Calculated properties

1. pair of neutral Cl and Se atoms in vacuum, lowest electronic state found, head-on collision, by centre-of-mass energy: scalar-relativistic r²SCAN (remark: not checked against measurements) internuclear separation at closest approach for E = 1 eV 1.674 Å, internuclear separation at closest approach for E = 3 eV 1.607 Å, internuclear separation at closest approach for E = 10 eV 1.463 Å, internuclear separation at closest approach for E = 30 eV 1.271 Å, internuclear separation at closest approach for E = 100 eV 1.009 Å, internuclear separation at closest approach for E = 300 eV 0.747 Å
2. 4H-carborundum, Fe incorporated on the Si sublattice, 4H polytype, hexagonal (h) Si site, charge +1, 1 unpaired electron, no free-carrier scattering, 1e20 defects/cm³: r²SCAN + T-matrix and Boltzmann transport (remark: this method missed its lab check on dopants that give free carriers; leaves out scattering by the defect's spin or reorientation) mean phonon-defect scattering rate at 2 THz (mass perturbation only) 0.076 ns⁻¹, mean phonon-defect scattering rate at 3 THz (mass perturbation only) 0.44 ns⁻¹, mean phonon-defect scattering rate at 4 THz (mass perturbation only) 1.8 ns⁻¹, mean phonon-defect scattering rate at 6 THz (mass perturbation only) 22 ns⁻¹, mean phonon-defect scattering rate at 8 THz (mass perturbation only) 100 ns⁻¹, mean phonon-defect scattering rate at 12 THz (mass perturbation only) 46 ns⁻¹